AgAu₂TeSe₃Br (Cm)
functional: r2SCAN
volume: 28.0 Å³/atom

ordered YTe₀.₅S₀.₅ (R3m)
functional: HSE06
calculated band gap: 0.00 eV